Computed values

r²SCAN run on Cd2Pd5Ni in I4/mmm finished: density of states within about 0.2 eV of the Fermi level = 0.778 states/eV per atom, spin polarisation near the Fermi level = -49.93 %, largest spin moment on one atom = 0.926 μB